Simulation summary

a constant relaxation time in r²SCAN with spin-orbit coupling run on Ru2TiGe [Fm-3m], temperature: 900, doping: 20 finished: thermopower at 900 K for electron doping of 10²⁰ cm⁻³ within the constant scattering time approximation = -58 uV/K, constant-relaxation-time thermoelectric power for 10²⁰ holes/cm³ at 900 K = 120 uV/K